Calculated properties

amorphous Ga-Zn-O with Ga:Zn = 1:1, O atom (neighbours Ga at 1.86 Å (which has 4 O), Ga at 1.87 Å (4 O), Zn at 2.01 Å (4 O); 2.56 Å from the defect) at interstitial H (charge 0; as H on metal; nearest metals Zn at 1.7 Å, Zn at 2.0 Å, Ga at 3.0 Å, Ga at 3.1 Å and Ga at 3.1 Å) by DFT-r2SCAN (remark: a learned potential made the glass; this form is never the stable one in HSE06) → Fermi contact coupling A_iso of ¹⁷O -53.0 MHz, ¹⁷O hyperfine tensor eigenvalue closest to zero -36.8 MHz, principal value of A(¹⁷O) with the second-largest magnitude -36.9 MHz, principal value of A(¹⁷O) with the largest magnitude -85.2 MHz
amorphous In-Zn-O with In:Zn = 1:1, O atom (neighbours Zn at 1.98 Å (which has 5 O), Zn at 2.02 Å (4 O), Zn at 2.02 Å (4 O), In at 2.16 Å (5 O); 2.42 Å from the defect) at interstitial H (charge 0; as H on metal; nearest metals Zn at 1.7 Å, In at 2.1 Å, In at 2.4 Å, In at 3.0 Å and In at 3.3 Å) by LAK on r2SCAN geometries (remark: a learned potential made the glass; the structure isn't a minimum in HSE06; this form is never the stable one in HSE06) → Fermi contact coupling A_iso of ¹⁷O -34.6 MHz, ¹⁷O hyperfine tensor eigenvalue closest to zero -9.1 MHz, principal value of A(¹⁷O) with the second-largest magnitude -9.5 MHz, principal value of A(¹⁷O) with the largest magnitude -85.1 MHz
a-InGaZnO₄ cooled at a rate of 270 × 10¹² K/s, O atom (neighbours Ga at 1.83 Å (which has 4 O), In at 2.15 Å (4 O), In at 2.22 Å (6 O), In at 2.31 Å (5 O); 2.43 Å from the defect) at an O vacancy (charge +1; the missing O was bonded to 2 In, 1 Ga and 1 Zn; nearest metals In at 1.9 Å, Zn at 2.3 Å, In at 2.8 Å, Ga at 3.3 Å and Ga at 3.4 Å) by HSE06 on r2SCAN geometries (remark: not checked against measurements; a learned potential made the glass; it may ionize in a larger cell; this form is never the stable one in HSE06) → Fermi contact coupling A_iso of ¹⁷O -97.0 MHz, ¹⁷O hyperfine tensor eigenvalue closest to zero -83.0 MHz, principal value of A(¹⁷O) with the second-largest magnitude -83.0 MHz, principal value of A(¹⁷O) with the largest magnitude -124 MHz
amorphous InGaZnO_x (In/Ga/Zn molar ratio 1/1/2), O atom (neighbours Zn at 1.86 Å (which has 3 O), Zn at 2.06 Å (5 O), Zn at 2.08 Å (4 O), Zn at 2.18 Å (4 O); 3.28 Å from the defect) at an O vacancy (charge +1; the missing O was bonded to 2 In and 2 Zn; nearest metals Zn at 2.0 Å, In at 2.1 Å, In at 2.3 Å, Zn at 2.5 Å and In at 3.2 Å) by LAK on r2SCAN geometries (remark: not checked against measurements; a learned potential made the glass; this form is never the stable one in HSE06) → Fermi contact coupling A_iso of ¹⁷O -27.1 MHz, ¹⁷O hyperfine tensor eigenvalue closest to zero -19.9 MHz, principal value of A(¹⁷O) with the second-largest magnitude -20.1 MHz, principal value of A(¹⁷O) with the largest magnitude -41.2 MHz
amorphous In-Ga-O with In:Ga = 1:1, O atom (neighbours Ga at 1.84 Å (which has 4 O), Ga at 1.90 Å (5 O), In at 2.19 Å (4 O); 3.21 Å from the defect) at an O vacancy holding one H (charge 0; as H on metal; the missing O was bonded to 3 In; nearest metals In at 1.9 Å, In at 2.1 Å, Ga at 3.2 Å, In at 3.3 Å and In at 3.5 Å) by LAK on r2SCAN geometries (remark: not checked against measurements; a learned potential made the glass; it may ionize in a larger cell; this form is never the stable one in HSE06) → Fermi contact coupling A_iso of ¹⁷O -102 MHz, ¹⁷O hyperfine tensor eigenvalue closest to zero -90.0 MHz, principal value of A(¹⁷O) with the second-largest magnitude -90.0 MHz, principal value of A(¹⁷O) with the largest magnitude -127 MHz
amorphous In-Ga-Zn oxide (In:Ga:Zn = 1:2:1), O atom (neighbours Ga at 1.80 Å (which has 3 O), Ga at 1.80 Å (4 O); 2.93 Å from the defect) at an O vacancy (charge +1; the missing O was bonded to 3 Ga; nearest metals Ga at 1.8 Å, Ga at 1.8 Å, Ga at 2.4 Å, Ga at 3.3 Å and Zn at 3.4 Å) by LAK on r2SCAN geometries (remark: not checked against measurements; a learned potential made the glass; this form is never the stable one in HSE06) → Fermi contact coupling A_iso of ¹⁷O -53.2 MHz, ¹⁷O hyperfine tensor eigenvalue closest to zero -33.4 MHz, principal value of A(¹⁷O) with the second-largest magnitude -34.5 MHz, principal value of A(¹⁷O) with the largest magnitude -91.7 MHz
amorphous Ga-Zn-O with Ga:Zn = 5:1, O atom (neighbours Ga at 1.81 Å (which has 3 O), Ga at 1.88 Å (4 O), Ga at 1.97 Å (5 O); 1.94 Å from the defect) at an O vacancy (charge +1; the missing O was bonded to 3 Ga; nearest metals Ga at 1.7 Å, Ga at 1.7 Å, Ga at 1.9 Å, Ga at 3.2 Å and Zn at 3.3 Å) by LAK on r2SCAN geometries (remark: not checked against measurements; a learned potential made the glass; this form is never the stable one in HSE06) → Fermi contact coupling A_iso of ¹⁷O -47.3 MHz, ¹⁷O hyperfine tensor eigenvalue closest to zero -31.6 MHz, principal value of A(¹⁷O) with the second-largest magnitude -31.9 MHz, principal value of A(¹⁷O) with the largest magnitude -78.5 MHz
amorphous In-Ga-Zn oxide (In:Ga:Zn = 3:2:1), O atom (neighbours Ga at 1.93 Å (which has 4 O), In at 2.25 Å (6 O), Zn at 2.25 Å (5 O), In at 2.32 Å (5 O), In at 2.55 Å (6 O); 2.96 Å from the defect) at an O vacancy (charge +1; the missing O was bonded to 1 In, 1 Ga and 1 Zn; nearest metals In at 2.2 Å, Ga at 2.5 Å, Zn at 2.6 Å, Zn at 2.7 Å and In at 3.4 Å) by HSE06 on r2SCAN geometries (remark: not checked against measurements; a learned potential made the glass; it may ionize in a larger cell; this form is never the stable one in HSE06) → Fermi contact coupling A_iso of ¹⁷O -136 MHz, ¹⁷O hyperfine tensor eigenvalue closest to zero -131 MHz, principal value of A(¹⁷O) with the second-largest magnitude -132 MHz, principal value of A(¹⁷O) with the largest magnitude -145 MHz
amorphous In-Zn-O with In:Zn = 1:5, O atom (neighbours Zn at 1.96 Å (which has 4 O), Zn at 2.04 Å (4 O), Zn at 2.06 Å (4 O), In at 2.11 Å (4 O); 3.11 Å from the defect) at an O vacancy (charge +1; the missing O was bonded to 2 In and 2 Zn; nearest metals Zn at 2.0 Å, In at 2.3 Å, Zn at 2.5 Å, In at 2.9 Å and Zn at 3.3 Å) by LAK on r2SCAN geometries (remark: not checked against measurements; a learned potential made the glass; it may ionize in a larger cell; this form is never the stable one in HSE06) → Fermi contact coupling A_iso of ¹⁷O -65.6 MHz, ¹⁷O hyperfine tensor eigenvalue closest to zero -56.3 MHz, principal value of A(¹⁷O) with the second-largest magnitude -56.5 MHz, principal value of A(¹⁷O) with the largest magnitude -84.0 MHz
amorphous In-Ga-O with In:Ga = 1:5, O atom (neighbours Ga at 1.89 Å (which has 4 O), Ga at 2.02 Å (4 O), Ga at 2.10 Å (6 O), In at 2.26 Å (5 O); 2.62 Å from the defect) at an O vacancy (charge +1; the missing O was bonded to 1 In and 2 Ga; nearest metals Ga at 1.9 Å, In at 2.2 Å, Ga at 2.4 Å, Ga at 3.4 Å and Ga at 3.7 Å) by LAK on r2SCAN geometries (remark: not checked against measurements; a learned potential made the glass; this form is never the stable one in HSE06) → Fermi contact coupling A_iso of ¹⁷O -109 MHz, ¹⁷O hyperfine tensor eigenvalue closest to zero -94.0 MHz, principal value of A(¹⁷O) with the second-largest magnitude -95.0 MHz, principal value of A(¹⁷O) with the largest magnitude -138 MHz
amorphous InGaZnO_x (In/Ga/Zn molar ratio 1/4/1), O atom (neighbours Ga at 1.87 Å (which has 4 O), Ga at 1.90 Å (3 O), In at 2.17 Å (6 O); 3.35 Å from the defect) at an O vacancy holding one H (charge 0; as H on metal; the missing O was bonded to 2 Ga and 1 Zn; nearest metals Ga at 1.7 Å, Ga at 2.0 Å, Zn at 2.2 Å, Ga at 3.3 Å and Ga at 3.3 Å) by HSE06 on r2SCAN geometries (remark: not checked against measurements; a learned potential made the glass; it may ionize in a larger cell; this form is never the stable one in HSE06) → Fermi contact coupling A_iso of ¹⁷O -101 MHz, ¹⁷O hyperfine tensor eigenvalue closest to zero -88.0 MHz, principal value of A(¹⁷O) with the second-largest magnitude -89.0 MHz, principal value of A(¹⁷O) with the largest magnitude -128 MHz
amorphous InGaZnO_x (In/Ga/Zn molar ratio 4/1/1), O atom (neighbours Ga at 1.87 Å (which has 4 O), Ga at 1.88 Å (3 O), In at 2.15 Å (5 O); 3.97 Å from the defect) at an O vacancy holding one H (charge 0; as H on metal; the missing O was bonded to 3 In and 1 Ga; nearest metals In at 2.1 Å, In at 2.4 Å, Ga at 2.6 Å, In at 3.0 Å and In at 3.0 Å) by LAK on r2SCAN geometries (remark: not checked against measurements; a learned potential made the glass; this form is never the stable one in HSE06) → Fermi contact coupling A_iso of ¹⁷O -47.5 MHz, ¹⁷O hyperfine tensor eigenvalue closest to zero -36.7 MHz, principal value of A(¹⁷O) with the second-largest magnitude -37.0 MHz, principal value of A(¹⁷O) with the largest magnitude -68.9 MHz